crystal & space group & method & result \\
\hline
Fr$_{2}$NaAcI$_{6}$ & Fm$\bar{3}$m & r2SCAN+rVV10 & minimum sodium–iodine bond distance d$_{min}$ 3.06 Å; minimum actinium–iodine bond distance d$_{min}$ 3.21 Å; minimum francium–iodine bond distance d$_{min}$ 4.43 Å \\
Tl$_{2}$CuAsO$_{4}$ & P2$_{1}$ & r2SCAN & minimum arsenic–oxygen bond distance d$_{min}$ 1.68 Å; minimum copper–oxygen bond distance d$_{min}$ 1.83 Å; minimum thallium–oxygen bond distance d$_{min}$ 2.57 Å \\
Ti$_{3}$Ir$_{2}$CuGaAl$_{2}$ & Amm2 & r2SCAN & minimum copper–aluminum bond distance d$_{min}$ 2.47 Å; minimum copper–gallium bond distance d$_{min}$ 2.48 Å; minimum iridium–aluminum bond distance d$_{min}$ 2.61 Å; minimum titanium–iridium bond distance d$_{min}$ 2.67 Å \\
ordered La$_{3}$IrTe$_{0.5}$Se$_{1.5}$ & C2/m & r2SCAN+rVV10 & minimum lanthanum–iridium bond distance d$_{min}$ 2.82 Å; minimum lanthanum–selenium bond distance d$_{min}$ 3.02 Å; minimum lanthanum–tellurium bond distance d$_{min}$ 3.18 Å \\
Sc$_{3}$CoSn$_{2}$ & Pnma & r2SCAN & minimum cobalt–tin bond distance d$_{min}$ 2.59 Å; minimum scandium–cobalt bond distance d$_{min}$ 2.63 Å \\
C$_{18}$H$_{7}$F$_{5}$ & C2/c & r2SCAN+rVV10 & minimum carbon–hydrogen bond distance d$_{min}$ 1.08 Å; first-neighbor distance r(C–C) 1.21 Å; minimum carbon–fluorine bond distance d$_{min}$ 1.33 Å \\
ordered YAs$_{0.25}$P$_{0.75}$ & Cmmm & r2SCAN & minimum yttrium–phosphorus bond distance d$_{min}$ 2.84 Å; minimum yttrium–arsenic bond distance d$_{min}$ 2.88 Å \\
Sc2O2Se & Fddd & r2SCAN & minimum scandium–oxygen bond distance d$_{min}$ 2.09 Å; minimum scandium–selenium bond distance d$_{min}$ 2.82 Å \\
Ta$_{3}$Mn$_{8}$In & P3m1 & r2SCAN & first-neighbor distance r(Mn–Mn) 2.41 Å; minimum tantalum–manganese bond distance d$_{min}$ 2.85 Å; minimum manganese–indium bond distance d$_{min}$ 2.90 Å \\
Cs$_{2}$LiCrO$_{4}$ & Cc & r2SCAN+U & minimum chromium–oxygen bond distance d$_{min}$ 1.69 Å; minimum lithium–oxygen bond distance d$_{min}$ 1.92 Å; minimum cesium–oxygen bond distance d$_{min}$ 3.07 Å \\
Mg3Ga & P63/mmc & r2SCAN & first-neighbor distance r(Mg–Mg) 3.00 Å; minimum magnesium–gallium bond distance d$_{min}$ 3.02 Å \\
BaPtS3 & P63/mmc & r2SCAN & minimum platinum–sulfur bond distance d$_{min}$ 2.40 Å; minimum barium–sulfur bond distance d$_{min}$ 3.34 Å \\
Y2MgPt2 & Immm & r2SCAN & minimum magnesium–platinum bond distance d$_{min}$ 2.71 Å; minimum yttrium–platinum bond distance d$_{min}$ 2.93 Å \\
TmCo2Ge2 & I4/mmm & r2SCAN & minimum cobalt–germanium bond distance d$_{min}$ 2.32 Å; minimum thulium–germanium bond distance d$_{min}$ 3.04 Å \\
La$_{4}$Y$_{5}$Sc$_{2}$ & C2/m & r2SCAN & first-neighbor distance r(Sc–Sc) 3.10 Å; minimum yttrium–scandium bond distance d$_{min}$ 3.27 Å; minimum lanthanum–scandium bond distance d$_{min}$ 3.37 Å \\
C$_{14}$H$_{10}$CdN$_{2}$O$_{5}$ & P2/c & r2SCAN+rVV10 & minimum hydrogen–oxygen bond distance d$_{min}$ 0.98 Å; minimum hydrogen–carbon bond distance d$_{min}$ 1.08 Å; minimum carbon–oxygen bond distance d$_{min}$ 1.26 Å; first-neighbor distance r(N–N) 1.26 Å; first-neighbor distance r(C–C) 1.38 Å; minimum cadmium–oxygen bond distance d$_{min}$ 2.22 Å \\